Computed values

crystal & space group & method & result \\
\hline
LiYP$_4$O$_{12}$ & C2/c, No. 15 & r2SCAN & rate of change of the band gap with pressure 59.4 meV/GPa; theoretical hydrostatic deformation potential of the gap (dE_g/dlnV) -3.49 eV; theoretical derivative of the smallest direct gap with respect to ln V -3.55 eV; bulk modulus under hydrostatic loading 58.8 GPa \\
C$_2$H$_9$GaN$_2$ & Cc, No. 9 & r²SCAN+rVV10 & rate of change of the band gap with pressure -30.2 meV/GPa; theoretical hydrostatic deformation potential of the gap (dE_g/dlnV) 0.26 eV; theoretical derivative of the smallest direct gap with respect to ln V 0.20 eV; bulk modulus under hydrostatic loading 8.7 GPa \\
Sr$_2$GdMoO$_6$ & P2$_1$/c, No. 14 & r²SCAN+U & rate of change of the band gap with pressure -7.8 meV/GPa; theoretical hydrostatic deformation potential of the gap (dE_g/dlnV) 1.10 eV; theoretical derivative of the smallest direct gap with respect to ln V 0.81 eV; logarithmic derivative of the magnetic moment with respect to volume 0.09; bulk modulus under hydrostatic loading 142 GPa \\
Ba$_2$ZnF$_8$ & C2/m, No. 12 & r2SCAN & rate of change of the band gap with pressure -10.1 meV/GPa; theoretical hydrostatic deformation potential of the gap (dE_g/dlnV) 0.45 eV; theoretical derivative of the smallest direct gap with respect to ln V 0.32 eV; logarithmic derivative of the magnetic moment with respect to volume -0.02; bulk modulus under hydrostatic loading 44.0 GPa \\
Na2CoSe2 & Ibam & r2SCAN & rate of change of the band gap with pressure -41.5 meV/GPa; theoretical hydrostatic deformation potential of the gap (dE_g/dlnV) 1.30 eV; theoretical derivative of the smallest direct gap with respect to ln V 1.57 eV; logarithmic derivative of the magnetic moment with respect to volume 0.26; bulk modulus under hydrostatic loading 31.3 GPa \\
C$_8$H$_{14}$K$_2$O$_{12}$ & P2$_1$/c, No. 14 & r²SCAN+rVV10 & rate of change of the band gap with pressure 13.7 meV/GPa; theoretical hydrostatic deformation potential of the gap (dE_g/dlnV) -0.30 eV; theoretical derivative of the smallest direct gap with respect to ln V -0.59 eV; bulk modulus under hydrostatic loading 21.9 GPa \\
Cs$_2$Zn(N$_3$)$_4$ & Pca2$_1$, No. 29 & r2SCAN & rate of change of the band gap with pressure 15.2 meV/GPa; theoretical hydrostatic deformation potential of the gap (dE_g/dlnV) -0.18 eV; theoretical derivative of the smallest direct gap with respect to ln V -0.21 eV; bulk modulus under hydrostatic loading 11.6 GPa \\
Lu(SeO3)Cl & Pnma & r2SCAN & rate of change of the band gap with pressure -55.5 meV/GPa; theoretical hydrostatic deformation potential of the gap (dE_g/dlnV) 2.14 eV; bulk modulus under hydrostatic loading 38.6 GPa \\